DFT results

Formula  Symmetry  System  Theory  Result
PbCsBr3  Cmcm  uniaxial [100] strain of +1%  HSE06 hybrid DFT  calculated band gap 3.62 eV
PdWZr6  I4/mmm  -  DFT (PBEsol)  mean atomic volume 20.1 Å3/atom